| Formula | Symmetry | Method | Remark | Formation energy per atom [eV atom⁻¹] | experimental value |
|---|---|---|---|---|---|
| Ni2Ge3O8 | C2/m | GGA-PBEsol | - | -1.34 | - |
| calcium hafnate | C2/m | SevenNet-0+D3(BJ) (machine-learned potential) | - | -3.45 | CaHfO3 (Pnma): formation enthalpy -433 kcal/mol (298 K) |
| BaZnCuSi | R3m | WC | doubtful: it includes the strain energy of another functional's geometry | -0.24 | - |
| Sr3SSe2 | Immm | PET-OMAD-S (machine-learned potential) | - | -2.12 | - |
| LaRhZnGe2 | I-4m2 | SevenNet-l3i5 (machine-learned potential) | - | -0.70 | - |
| ordered InSb0.6As0.4 | C2 | GGA-PBEsol | - | -0.11 | - |
| ordered Rb0.5K0.5F | Fm-3m | HSE | - | -2.66 | - |
| ordered Cs2CaTe1.5S0.5 | Cm | HSE | - | -1.44 | - |
| yavapaiite-type BaGeP2O8 | C2/m | HSE | - | -2.46 | - |
| Sr2IrCuC | P4/mmm | MACE-MPA-0 (machine-learned potential) | - | -0.11 | - |
| Sn5GeAs6 | Cm | BEEF-vdW | - | -0.05 | - |
| CdHgZnTe3 | Pmm2 | PET-OMat-S (machine-learned potential) | - | -0.36 | - |
| HfTiMoNi | P4mm | HSE | - | -0.21 | - |
| Ag2CaSnSe4 | I-42m | SevenNet-l3i5 (machine-learned potential) | - | -0.63 | - |
| LiIn2NbO6 | R3 | DFT-LDA | doubtful: it includes the strain energy of another functional's geometry | -2.35 | - |
| Hf4Al2CN | P-3m1 | PET-MAD-S 1.6 (machine-learned potential) | - | -0.98 | - |